* a shorted capacitor of wurtzite ZnO (0001) between N-ended MoN(0001) electrodes, 8 cation planes thick, NiAs-type MoN strained to fit the film, abrupt single-domain model, at the interface that the polarization points toward: r²SCAN+rVV10 (remark: not checked against measurements; an electrode reconstructed) areal density of contacts from the film's Zn to the electrode's N 11.1 per nm², shortest length of contacts from the film's Zn to the electrode's N 2.07 Å, mean length of contacts from the film's Zn to the electrode's N 2.08 Å, areal density of contacts from the film's Zn to the electrode's Mo 11.1 per nm², shortest length of contacts from the film's Zn to the electrode's Mo 3.28 Å, mean length of contacts from the film's Zn to the electrode's Mo 3.28 Å